According to optB88-vdW+U, C14H24CoN2O15P4 (C2/c) has a magnetization M of 0.1 μB per atom.
At the HSE06 hybrid DFT level, tetragonal Zn2Cd2SSe3 (P-42_1m, tetragonal) shows a density ρ of 5.177 g/cm³, a mean distance to the closest neighbouring atom of 2.481 Å, a lattice constant a of 5.826 Å, a c-axis lattice parameter of 11.80 Å and a mean distance d_avg of the 4 nearest atoms from the Cd site of 2.614 Å.